[LDA] Bi2O3 in Pbcn, (010) surface, 7.8 Å film: conduction band minimum below the vacuum level = 2.66 eV
[rev-vdW-DF2] orthorhombic AgInSe2(100), thickness t = 14.6 Å: conduction band minimum below the vacuum level = 5.08 eV
[LDA] Te1 Zn1(100) in #136, thickness t = 7.4 Å: conduction band minimum below the vacuum level = 4.76 eV; vs expt.: Te1 Zn1 (zincblende, F-43m): electron affinity 3.53 eV
[PBEsol] YBr3, sheet: conduction band minimum below the vacuum level = 3.40 eV
[PBEsol] Ba1 Se4 Ti1 Zn1, film with its surfaces parallel to the (100) planes, ca. 12 Å thick, in the ordered crystal's own setting, outermost Se sites occupied by Te: conduction band minimum below the vacuum level = 4.26 eV
[HSE06+D3] ordered Hf0.5Zr0.5S2 in #15, isolated sheet, 2-layer slab: conduction band minimum below the vacuum level = 5.06 eV
[r2SCAN] Ag2 Au1 F6 Ga1(010) in #12, thickness t = 8.5 Å: conduction band minimum below the vacuum level = 4.86 eV
[HSE06] F1 Lu1 S1(11-20) in #166, thickness t = 7.8 Å: conduction band minimum below the vacuum level = 2.45 eV